Calculated properties

* TiSiC2 (space group R3m), +0.8% strain applied along the [0001] axis: PBEsol lowest q = 0 optical phonon frequency ν_opt (minus sign if imaginary) 163.1 cm-1
* carbon, 2D sheet, in-plane uniaxial ε = +1%, ⊥ shortest lattice translation: PBE lowest q = 0 optical phonon frequency ν_opt (minus sign if imaginary) 870.9 cm-1
* AlB2-type ScB2 (space group P6/mmm), -1% uniaxial strain along [11-20]: PBEsol lowest q = 0 optical phonon frequency ν_opt (minus sign if imaginary) 426.2 cm-1
* HfZrN2I2, 2D sheet: LDA lowest q = 0 optical phonon frequency ν_opt (minus sign if imaginary) 64.28 cm-1